Simulation summary

Q: What does DFT (r2SCAN) give for rhombohedral NaLiNb₂O₆ (space group R3, No. 146) (remark: doubtful: it includes the strain energy of another functional's geometry)?
A: The energy of mixing from LiNbO3 and NaNbO3 in the R3c structure is 15.54 meV/atom.